Simulation summary

| Formula | Case | Functional | Lattice thermal conductivity in its best direction at 300 K by the Boltzmann equation in HSE06 [W/(m K)] | Mean lattice thermal conductivity with one isotope of each element at 300 K by the Boltzmann equation in HSE06 [W/(m K)] | Share of the heat-carrying phonons' scattering that is by four-phonon collisions at 300 K by the Boltzmann equation in HSE06 [%] | Free path beyond which half of the heat is carried at 300 K by the Boltzmann equation in HSE06 [nm] | Lattice thermal conductivity along a at 300 K by the Boltzmann equation in HSE06 [W/(m K)] | Lattice thermal conductivity along b at 300 K by the Boltzmann equation in HSE06 [W/(m K)] |
|---|---|---|---|---|---|---|---|---|
| tetragonal Y2Ge2O7 | temperature: 300 | HSE06 | 5.01 | 4.69 | 7.0 | 40.7 | 4.49 | 4.49 |